Relaxed structures from a DFT study of Ga on Al's site near the interface of Al2O3 on cation-terminated In0.5Ga0.5As(001)

They can include metastable forms and reference structures, such as a clean host or a free molecule. Learned potentials proposed many of the starting structures, and made any amorphous part.

A periodic cell (Al58As48Ga28H2In28O98), relaxed in r2SCAN:
262
Lattice="11.849 0 0 0 11.7451 0 0.4268 0.5867 31.418" pbc="T T T"
In 6.464 5.654 0.011
Ga 9.024 3.077 0.17
Ga 2.665 3.271 0.304
In 0.086 5.996 0.344
In 6.093 11.71 0.469
Ga 2.913 9.024 0.725
Ga 8.922 9.25 0.742
As 4.374 4.712 1.546
As 7.614 1.7 1.681
As 10.207 4.62 1.722
As 7.533 7.435 1.742
As 10.525 10.77 1.737
As 1.659 1.599 1.816
As 1.582 7.432 1.909
As 4.363 10.522 1.977
In 5.91 3.196 3.08
Ga 9.035 0.264 3.209
In 11.847 3.107 3.164
Ga 3.119 6.045 3.245
In 11.825 9.096 3.232
Ga 8.868 6.066 3.257
In 5.973 8.906 3.267
Ga 3.012 0.269 3.378
As 1.677 4.557 4.628
As 7.624 10.472 4.618
As 4.444 1.732 4.717
As 10.286 1.73 4.745
As 7.52 4.571 4.681
As 10.293 7.534 4.681
As 1.644 10.471 4.742
As 4.355 7.539 4.771
In 6.036 0.19 6.126
In 0.096 6.07 6.106
Ga 8.944 9.024 6.138
In 11.899 0.227 6.177
Ga 3.028 3.155 6.162
Ga 8.912 3.171 6.183
In 5.991 6.07 6.188
Ga 3.003 9.035 6.208
As 1.662 1.699 7.636
As 7.579 1.678 7.647
As 4.375 4.618 7.645
As 10.316 4.639 7.609
As 1.641 7.551 7.639
As 7.582 7.578 7.631
As 4.402 10.511 7.625
As 10.295 10.49 7.626
Ga 3.034 0.233 9.089
Ga 8.954 0.217 9.102
In 5.984 3.161 9.111
In 11.901 3.167 9.1
Ga 3.021 6.096 9.091
Ga 8.967 6.116 9.076
In 5.976 9.038 9.11
In 11.886 9.026 9.099
As 1.64 10.515 10.543
As 4.385 1.7 10.575
As 10.32 1.683 10.579
As 1.638 4.668 10.561
As 7.601 4.661 10.551
As 4.392 7.538 10.572
As 10.318 7.547 10.588
As 7.587 10.501 10.574
In 6.033 0.274 12.037
Ga 3.01 3.202 11.991
Ga 8.971 3.202 12.011
Ga 2.985 9.014 11.97
Ga 8.938 9.012 12.027
In 6.028 6.115 12.07
In 11.923 6.112 12.097
In 11.92 11.969 12.071
As 4.374 10.482 13.364
As 1.635 1.799 13.48
As 7.613 1.792 13.497
As 4.393 4.63 13.484
As 10.29 10.462 13.496
As 10.338 4.614 13.557
As 1.649 7.625 13.559
As 7.63 7.565 13.577
Ga 3.057 12.007 14.745
Ga 3.043 6.103 14.934
In 5.974 9.123 14.899
Ga 8.98 12.022 14.893
In 5.951 3.18 15.012
In 11.921 3.198 15.113
Ga 8.992 6.048 15.065
In 11.787 8.98 15.067
As 1.585 10.701 16.2
As 4.479 1.461 16.338
As 7.445 10.758 16.31
As 4.489 7.547 16.383
As 10.355 1.568 16.507
As 7.619 4.536 16.535
As 1.762 4.696 16.492
As 10.351 7.43 16.68
Ga 2.89 9.053 17.384
Ga 8.743 9.115 17.51
Ga 3.076 2.911 17.648
In 6.408 6.446 17.813
In 0.429 0.492 18.028
Ga 8.867 2.824 18.003
O 1.512 7.999 18.122
In 6.08 0.404 18.281
In 0.463 6.19 18.28
O 7.369 8.167 18.411
O 1.635 2.121 18.612
O 7.838 1.51 18.935
O 4.346 3.341 18.961
H 9.641 3.71 19.015
O 2.807 10.034 19.057
O 8.742 10.175 19.133
O 3.44 6.056 19.517
O 4.337 0.721 19.601
Al 1.345 8.99 19.55
O 5.723 10.26 19.675
O 0.768 4.642 19.751
Al 4.618 4.845 19.8
O 6.119 5.827 19.82
Al 7.219 9.311 19.773
O 11.495 9.35 19.811
O 11.664 11.777 19.96
Al 1.18 2.974 20.089
Al 10.193 10.662 20.128
Al 4.034 10.804 20.12
O 11.788 6.973 20.452
Al 4.389 2.252 20.6
Al 8.02 1.495 20.755
O 11.476 2.533 20.813
O 6.286 2.213 20.923
O 2.272 8.327 20.905
Al 3.152 6.846 20.999
O 9.583 0.517 21.112
O 2.629 2.969 21.116
Al 0.507 5.541 21.227
O 7.231 8.231 21.219
Al 11.017 8.353 21.318
O 4.793 4.047 21.397
Al 6.244 6.728 21.378
O 9.616 9.564 21.428
O 8.581 3.121 21.511
Al 11.433 0.875 21.617
O 3.185 10.646 21.753
Al 10.315 3.319 21.94
Al 6.724 3.703 21.931
O 7.364 11.94 21.935
O 2.161 5.694 21.972
O 4.603 6.997 22.003
O 4.319 1.187 22.189
O 11.011 4.935 22.218
O 1.25 0.967 22.369
O 6.98 5.458 22.388
Al 2.16 9.278 22.399
Al 3.115 4.137 22.458
O 9.928 7.41 22.492
Al 8.528 8.58 22.516
O 0.35 9.077 22.492
Al 5.998 1.09 22.634
Al 8.986 11.524 22.821
Al 2.857 12.111 22.828
O 10.864 11.482 23.024
O 11.027 2.368 23.258
O 6.535 2.706 23.385
Al 10.36 6.039 23.484
O 1.645 3.803 23.635
O 2.863 8.139 23.582
O 4.221 4.86 23.686
O 8.555 9.988 23.696
Al 1.062 2.107 23.783
Al 3.873 6.665 23.827
Al 11.817 10.259 23.771
O 7.65 7.705 23.869
O 8.858 1.198 23.971
Al 7.422 5.989 24.048
O 1.804 10.43 23.972
O 2.783 1.373 24.328
O 9.048 5.171 24.256
O 6.216 12.186 24.391
O 11.806 6.387 24.459
Al 7.343 1.785 24.627
Al 1.247 5.153 24.761
Al 10.339 1.707 24.905
O 5.259 6.887 24.887
Al 2.395 9.087 25.004
Al 8.17 8.962 25.123
O 12.108 1.486 25.233
Al 5.1 4.796 25.244
O 11.079 9.58 25.214
O 6.881 4.844 25.275
O 2.702 5.982 25.278
O 9.544 7.539 25.635
O 6.397 9.546 25.614
Al 11.467 7.802 25.702
O 10.276 3.375 25.808
Al 8.588 4.143 25.753
Al 3.657 1.619 25.857
O 4.622 3.156 25.923
Al 6.001 11.259 25.899
O 7.844 2.517 26.109
Al 5.345 8.189 26.148
O 1.301 8.353 26.142
O 3.722 9.001 26.071
O 9.788 0.502 26.286
O 1.071 4.409 26.368
O 4.515 11.97 26.475
O 8.763 9.701 26.701
Al 10.418 10.54 26.696
Al 0.748 1.108 26.852
O 4.656 5.409 26.947
Al 2.755 5.195 27.004
O 2.359 1.68 27.098
Al 11.467 3.687 27.115
Al 9.532 6.608 27.129
O 11.291 6.664 27.139
O 6.898 7.442 27.088
O 12.168 11.209 27.056
O 8.857 5.012 27.341
O 6.923 11.966 27.268
Al 8.438 1.187 27.363
Al 2.729 8.264 27.473
Al 4.916 3.702 27.715
O 11.528 2.091 27.893
O 4.587 7.794 27.938
Al 7.965 8.655 27.883
O 2.163 6.585 27.98
Al 5.798 6.327 28.109
O 3.162 3.935 28.229
O 10.972 9.463 28.262
O 4.877 2.139 28.412
O 6.389 4.574 28.435
Al 0.52 6.208 28.427
Al 5.168 12.109 28.387
O 4.845 10.304 28.523
O 8.859 2.544 28.572
O 9.15 7.534 28.586
O 2.079 9.562 28.592
Al 0.517 10.479 28.635
O 11.795 4.555 28.704
Al 3.03 2.12 28.766
Al 8.086 4.123 28.767
O 9.173 11.892 28.824
Al 10.461 1.398 29.223
O 7.202 9.494 29.173
Al 5.446 8.806 29.318
O 3.433 12.181 29.285
Al 10.519 8.268 29.473
Al 3.34 10.459 29.567
Al 7.777 11.128 29.609
O 6.116 7.078 29.721
O 11.764 11.823 29.685
O 11.85 7.126 29.799
O 6.367 12.163 29.835
O 1.67 2.298 29.945
Al 0.513 3.577 30.082
O 8.32 4.696 30.462
O 10.807 2.706 30.571
H 4.071 3.302 30.648
O 4.26 9.149 30.609
O 10.297 8.812 31.047
O 1.447 4.72 31.112
O 2.222 10.634 31.066
In 1.116 0.631 31.326
O 8.116 10.951 31.343

A periodic cell (Al115As96Ga57H4In56O196), relaxed in HSE06:
524
Lattice="11.849 11.7451 0 -11.849 11.7451 0 0.4268 0.5867 31.418" pbc="T T T"
In -5.427 5.677 0.009
In 0.456 11.855 0.047
In -5.299 17.352 0.032
Ga -2.826 3.114 0.127
O 7.838 10.524 0.128
Ga -2.756 14.851 0.126
Ga 2.65 15.044 0.245
Ga 2.693 3.299 0.291
In 0.102 6.008 0.327
In -0.388 18.311 0.278
In -5.751 11.743 0.482
In 6.144 11.767 0.465
Ga -8.925 9.03 0.727
Ga -2.959 9.241 0.731
Ga 2.932 9.17 0.834
Ga 9 9.253 0.833
As 4.421 4.73 1.544
As 4.37 16.466 1.535
As -1.618 4.644 1.71
As -4.326 7.43 1.744
As -4.199 13.477 1.66
As 7.634 13.508 1.689
As -1.588 16.436 1.669
As -1.374 10.738 1.8
As 10.607 10.788 1.795
As -10.153 13.37 1.81
As 1.674 13.382 1.821
As -4.289 19.179 1.758
As 1.625 7.453 1.877
As 1.533 19.191 1.857
As -7.47 10.539 1.982
As 4.436 10.608 2.024
In 0.022 3.128 3.146
In 0.047 14.934 3.119
In -5.894 14.957 3.08
In 5.916 14.99 3.078
Ga 3.163 6.066 3.243
In 0.012 9.091 3.242
Ga 9.065 12.041 3.202
Ga -2.828 12.057 3.238
Ga 3.088 17.806 3.206
Ga -2.962 6.083 3.257
In -5.863 8.929 3.264
In 6.018 8.929 3.275
Ga -2.942 17.795 3.268
In 0.065 20.866 3.283
Ga -8.805 12.039 3.387
Ga 2.998 12.068 3.4
As 1.699 4.58 4.613
As -4.222 10.491 4.628
As 7.653 10.5 4.621
As 1.685 16.34 4.643
As -1.537 1.768 4.742
As -4.315 4.596 4.684
As -1.538 7.554 4.684
As 1.66 10.486 4.746
As -7.373 13.512 4.717
As -1.527 13.543 4.711
As 4.461 13.521 4.721
As -4.31 16.332 4.696
As -1.531 19.31 4.68
As 4.347 19.308 4.74
As 4.384 7.574 4.767
As -10.163 10.518 4.784
In 0.118 6.087 6.096
Ga 8.971 9.046 6.147
Ga -2.887 9.052 6.147
In -5.8 11.962 6.13
In 0.057 12.016 6.145
In 6.05 11.965 6.112
In 0.108 17.852 6.112
In 0.064 0.267 6.18
Ga -2.918 3.199 6.19
Ga 3.05 3.186 6.165
In -5.858 6.106 6.161
In 6.013 6.097 6.184
Ga -8.812 9.057 6.228
Ga 3.024 9.059 6.222
Ga -2.908 14.935 6.195
Ga 3.043 14.937 6.174
As 1.682 1.726 7.638
As -1.506 4.669 7.61
As 4.4 4.651 7.645
As -4.26 7.593 7.62
As 1.656 7.564 7.636
As 7.599 7.596 7.633
As -7.415 10.54 7.64
As -1.527 10.53 7.614
As 4.429 10.542 7.623
As 10.321 10.522 7.628
As -4.25 13.438 7.649
As 7.594 13.439 7.643
As 1.672 13.46 7.627
As -1.507 16.413 7.617
As 4.4 16.401 7.645
As 1.659 19.317 7.647
In 0.073 3.193 9.096
Ga -2.868 6.139 9.078
Ga 3.041 6.119 9.102
In -5.845 9.058 9.109
In 0.055 9.055 9.081
In 5.996 9.061 9.102
Ga -8.796 12.003 9.1
Ga -2.874 11.983 9.112
Ga 3.048 12.001 9.091
Ga 8.971 11.985 9.111
In -5.843 14.928 9.101
In 0.073 14.932 9.094
In 6.004 14.93 9.098
Ga -2.864 17.88 9.088
Ga 3.042 17.865 9.104
In 0.059 20.799 9.095
As -4.234 4.676 10.547
As -10.193 10.535 10.548
As 1.653 10.53 10.539
As 1.653 4.684 10.566
As -1.51 7.582 10.577
As 4.416 7.569 10.572
As -4.241 10.514 10.579
As 7.6 10.516 10.575
As -7.439 13.476 10.575
As -1.503 13.455 10.579
As 4.406 13.474 10.568
As 10.343 13.458 10.577
As -4.235 16.418 10.554
As 1.656 16.423 10.563
As -1.508 19.323 10.586
As 4.42 19.313 10.575
Ga -2.862 3.223 12.015
Ga 3.028 3.222 12.004
Ga -2.887 9.031 12.04
Ga 3.001 9.036 11.977
Ga 8.955 9.03 12.037
In -5.8 12.036 12.025
In 6.042 12.038 12.023
Ga -2.86 14.963 12.019
Ga 3.03 14.963 12.002
Ga 3.008 20.781 11.98
In -5.8 6.135 12.065
In 0.089 6.141 12.081
In 6.044 6.135 12.063
In 0.09 11.988 12.063
In 11.936 11.992 12.063
In 0.095 17.88 12.083
As -7.45 10.507 13.367
As 4.391 10.51 13.364
As 1.649 1.808 13.485
As -1.492 4.648 13.546
As 4.415 4.657 13.486
As -1.532 10.489 13.501
As 10.312 10.49 13.494
As -4.223 13.542 13.495
As 1.652 13.549 13.486
As 7.621 13.547 13.488
As -1.486 16.386 13.546
As 4.419 16.399 13.483
As -4.199 7.574 13.581
As 1.661 7.638 13.556
As -4.206 19.318 13.578
As 1.667 19.38 13.554
Ga -8.775 12.017 14.764
Ga 3.074 12.018 14.773
Ga 3.056 6.119 14.944
In -5.854 9.139 14.891
In 5.982 9.136 14.883
Ga -2.855 12.036 14.908
Ga 8.986 12.036 14.896
Ga 3.063 17.862 14.941
In -5.876 14.942 14.996
In 5.976 14.946 14.998
In -0.039 20.746 15.047
In 0.083 3.224 15.088
Ga -2.829 6.065 15.079
In -0.037 9.003 15.059
In 0.091 14.965 15.091
Ga -2.83 17.805 15.068
As -10.26 10.712 16.215
As 1.59 10.713 16.23
As -4.395 10.764 16.322
As 7.442 10.766 16.304
As -7.333 13.226 16.335
As 4.52 13.232 16.34
As 4.501 7.573 16.382
As 4.513 19.313 16.379
As 1.764 4.701 16.492
As -1.469 13.35 16.498
As 10.365 13.353 16.486
As -4.211 16.287 16.527
As 7.632 16.297 16.536
As 1.77 16.447 16.491
As -1.457 7.451 16.683
As -1.462 19.195 16.665
Ga 2.9 9.064 17.415
Ga 2.903 20.804 17.392
Ga -3.084 9.118 17.52
Ga 8.754 9.115 17.49
Ga -8.767 14.656 17.644
Ga 3.096 14.67 17.651
In -5.43 6.46 17.819
In -5.431 18.196 17.793
In 0.415 0.521 18.007
In 0.428 12.267 18.032
Ga -2.974 14.577 18.01
Ga 8.866 14.581 18.006
O 1.533 19.747 18.133
O 1.535 8.008 18.169
In 0.494 6.201 18.292
In 6.099 12.149 18.282
In -5.75 12.153 18.286
In 0.482 17.946 18.279
O -4.462 8.173 18.414
O 7.387 8.162 18.394
O 1.628 2.137 18.601
O 1.654 13.876 18.606
O -3.988 13.247 18.935
O 7.842 13.261 18.935
H -2.21 3.722 19.024
O -7.498 15.082 18.954
O 4.358 15.102 18.97
H -2.21 15.473 19.027
O -9.01 10.023 19.068
O 2.839 10.033 19.091
O -3.072 10.163 19.147
O 8.762 10.17 19.108
O 3.414 6.029 19.511
O 3.442 17.808 19.54
Al 1.376 8.998 19.596
O -7.489 12.461 19.593
O 4.376 12.467 19.611
Al 1.374 20.733 19.562
O -6.099 10.27 19.68
O 5.756 10.266 19.671
O 0.773 16.388 19.743
O 0.753 4.651 19.767
Al 4.612 4.839 19.794
Al -4.609 9.316 19.774
Al 7.243 9.302 19.756
Al 4.622 16.604 19.815
O -5.748 17.577 19.786
O 6.119 17.589 19.818
O -0.316 21.104 19.824
O -0.317 9.362 19.86
O 11.646 11.79 19.922
O -0.166 11.785 19.955
Al 1.18 2.981 20.083
Al 10.205 10.649 20.115
Al -1.626 10.664 20.146
Al -7.793 10.803 20.128
Al 4.073 10.806 20.14
Al 1.204 14.727 20.083
O -0.046 18.712 20.434
O -0.031 6.989 20.484
Al -7.439 13.997 20.587
Al 4.409 14.012 20.596
O -0.365 2.533 20.817
Al -3.799 13.232 20.757
Al 8.034 13.248 20.756
O -0.334 14.265 20.816
O 2.309 8.335 20.945
O -5.539 13.949 20.908
O 6.306 13.982 20.922
O 2.286 20.074 20.923
Al 3.144 6.83 20.984
Al 3.155 18.59 21.025
O 2.634 2.959 21.1
O -2.231 12.258 21.124
O 9.585 12.252 21.103
O 2.648 14.714 21.11
Al 0.502 5.543 21.247
O -4.605 8.236 21.217
O 7.229 8.215 21.195
Al 0.511 17.282 21.22
Al 6.245 6.713 21.349
Al -0.818 20.089 21.306
Al -5.602 6.738 21.382
Al -0.798 8.37 21.357
O -7.048 15.772 21.379
O 4.802 15.802 21.405
O -2.233 21.276 21.383
O -2.21 9.579 21.452
O -3.241 14.853 21.5
O 8.599 14.872 21.506
Al -0.377 12.615 21.635
Al 11.435 12.61 21.597
O -8.658 10.649 21.76
O 3.239 10.643 21.79
Al -1.522 3.318 21.943
O -4.456 11.936 21.926
O 7.374 11.961 21.939
Al -1.508 15.044 21.931
Al -5.107 15.431 21.914
Al 6.748 15.463 21.928
O 2.167 5.691 21.987
O 4.6 6.954 21.971
O 2.16 17.428 21.979
O 4.61 18.732 22.018
O -0.845 4.941 22.239
O -7.507 12.929 22.174
O 4.345 12.96 22.187
O -0.831 16.665 22.206
O -4.865 17.187 22.35
Al 3.106 4.109 22.443
O -10.596 12.71 22.351
O 1.298 12.691 22.395
O 6.988 17.215 22.384
Al 2.158 21.025 22.416
O -1.91 7.425 22.498
Al -3.312 8.585 22.517
O 0.397 9.075 22.53
Al 2.212 9.274 22.453
Al 3.127 15.881 22.453
O -1.914 19.136 22.46
Al -3.312 20.304 22.487
O 0.347 20.802 22.495
Al -5.827 12.825 22.616
Al 6.023 12.87 22.629
Al -2.822 11.508 22.809
Al 9.001 11.521 22.807
Al -8.98 12.13 22.801
Al 2.916 12.117 22.833
O -0.936 11.464 23.034
O 10.879 11.465 22.99
O -0.778 14.09 23.244
O -0.825 2.361 23.257
O -5.291 14.434 23.362
O 6.568 14.472 23.377
Al -1.504 6.058 23.499
Al -1.496 17.774 23.467
O 1.626 3.791 23.608
O 2.943 8.134 23.617
O 1.68 15.521 23.631
O 2.861 19.871 23.587
O 4.209 4.802 23.67
O -3.287 9.991 23.696
O 8.597 9.969 23.653
O 4.217 16.59 23.707
Al 1.05 2.096 23.765
Al 3.862 6.598 23.766
Al 0.027 10.258 23.808
Al 1.104 13.835 23.793
O -4.187 19.436 23.841
Al -0.049 21.982 23.77
O -4.213 7.718 23.859
O -2.952 12.943 23.937
Al 3.866 18.397 23.858
O 1.863 10.37 24.047
O 8.872 12.919 23.972
Al -4.45 17.724 24.016
O 1.782 22.146 23.98
Al -4.468 6.008 24.058
O -2.814 16.907 24.226
O -2.823 5.207 24.271
O -9.061 13.115 24.308
O -5.604 12.179 24.381
O 6.211 12.234 24.395
O 2.846 13.05 24.37
O -0.042 18.108 24.429
O -0.049 6.401 24.466
Al -4.467 13.512 24.589
Al 7.372 13.547 24.618
Al 1.228 5.143 24.73
Al 1.253 16.883 24.742
O 5.305 6.82 24.753
Al -1.48 13.453 24.889
Al 10.337 13.454 24.912
O 5.259 18.644 24.891
Al 2.365 20.804 25.009
Al 8.247 8.949 25.101
Al -3.693 8.971 25.112
Al 2.478 9.02 25.074
O 0.257 1.484 25.219
O 2.689 5.963 25.231
O -0.747 9.591 25.236
O 0.295 13.234 25.237
Al -6.75 16.529 25.225
O -4.974 16.564 25.238
O -0.797 21.315 25.213
Al 5.086 16.481 25.258
O 6.857 16.589 25.269
O 2.688 17.722 25.285
O 6.423 9.566 25.413
O -2.316 7.583 25.609
O -5.469 9.556 25.618
O -2.32 19.29 25.571
Al -3.262 4.171 25.749
Al -0.372 7.824 25.712
Al -3.262 15.881 25.716
Al -0.408 19.519 25.686
O -1.568 3.391 25.804
Al -8.189 13.369 25.84
O -1.566 15.117 25.785
Al 5.467 8.173 25.907
Al 6.128 11.249 25.87
Al -5.832 11.275 25.9
Al 3.741 13.251 25.892
O -7.238 14.912 25.923
O 4.666 14.823 25.958
Al -6.533 8.2 26.143
O -8.164 8.984 26.082
O -3.995 14.252 26.071
O 7.886 14.295 26.071
O 1.268 20.072 26.142
O 1.326 8.363 26.195
O 3.804 8.814 26.192
O -2.061 12.261 26.245
O 1.055 4.397 26.333
O 9.805 12.261 26.297
O 1.091 16.097 26.328
O -7.317 11.988 26.463
O 4.631 11.852 26.559
O -3.114 9.718 26.695
O 8.679 9.705 26.691
Al 10.37 10.518 26.709
Al -1.463 10.56 26.683
Al 0.755 1.078 26.823
O 4.61 5.443 26.911
Al 0.775 12.86 26.856
O 4.608 17.121 26.941
Al 2.711 5.176 26.969
Al 2.696 16.905 27.031
O 0.324 22.936 27.042
Al -0.376 3.668 27.099
Al -2.353 6.648 27.09
O -0.602 6.68 27.126
O -4.996 7.453 27.086
O 6.654 7.49 27.088
O 0.277 11.235 27.073
O 2.437 13.27 27.134
O -9.492 13.421 27.066
Al -0.383 15.463 27.094
O -0.62 18.322 27.055
Al -2.387 18.373 27.078
O 7 12.077 27.217
O -3.041 5.075 27.307
O -4.915 11.982 27.276
Al -3.4 12.964 27.327
O -3.04 16.75 27.283
Al 8.519 13.036 27.39
Al 2.685 19.969 27.475
Al 2.691 8.174 27.578
Al 4.905 15.441 27.728
Al -6.964 15.466 27.703
O -0.28 2.082 27.88
O 2.049 6.517 27.945
Al -3.924 8.663 27.863
O -0.29 13.859 27.875
O 4.539 19.521 27.939
Al 7.735 8.839 28.034
O 2.078 18.304 27.995
Al 5.678 6.36 28.135
Al 5.748 18.08 28.1
O 3.137 3.936 28.201
O -0.915 9.454 28.242
O 3.153 15.597 28.213
O -0.922 21.228 28.22
Al 0.435 6.184 28.419
O 4.253 7.641 28.383
Al -6.713 12.123 28.378
Al 5.464 12.175 28.36
O -6.999 13.9 28.398
O -5.518 16.36 28.448
O 6.348 16.355 28.442
Al 0.395 18.004 28.439
O 6.189 9.714 28.492
O -7.006 10.309 28.518
O 4.953 13.885 28.475
O 8.817 14.423 28.534
O -2.895 19.207 28.476
O -2.734 7.547 28.563
Al 0.425 10.497 28.636
O -3.004 14.319 28.556
O 2.067 21.279 28.599
Al 0.502 22.176 28.605
O -0.081 4.532 28.692
O 2.023 9.599 28.66
O -2.617 11.921 28.739
Al -8.836 13.864 28.732
Al -3.794 15.907 28.728
O -0.018 16.291 28.682
Al 3.121 13.751 28.768
Al 8.056 15.958 28.754
O 9.273 12.075 28.862
O -4.68 9.445 29.184
O 3.77 11.948 29.156
O -8.441 12.176 29.241
Al -1.372 13.184 29.188
Al -6.435 8.795 29.311
Al 10.625 13.139 29.259
Al 5.276 8.589 29.443
Al -1.372 8.265 29.457
O 8.553 9.515 29.499
Al -1.756 20.231 29.455
Al -8.519 10.455 29.552
Ga -4.085 11.162 29.556
O -5.777 7.073 29.719
O -0.111 11.83 29.707
O -0.296 18.962 29.676
O -0.01 23.54 29.698
O -0.05 7.114 29.797
O 6.21 7.098 29.772
Al 3.088 10.514 29.755
Al 8.087 11.146 29.775
O 6.552 12.06 29.835
O 1.682 2.31 29.943
O -5.546 12.229 29.858
O 1.74 13.892 29.908
Al 0.636 15.28 30.014
Al 0.542 3.601 30.081
O -3.525 16.438 30.445
O -3.546 4.759 30.463
O -0.979 14.437 30.545
O -1.006 2.726 30.571
O -7.597 9.153 30.604
O 4.227 9.406 30.574
H -7.753 15.097 30.619
H 4.121 14.987 30.688
O -1.563 8.861 31.011
O 1.469 4.747 31.101
O -9.59 10.655 31.07
O 1.48 16.381 31.083
O 2.16 10.786 31.223
O -1.38 20.487 31.203
In -10.673 12.38 31.335
O -3.745 10.99 31.383
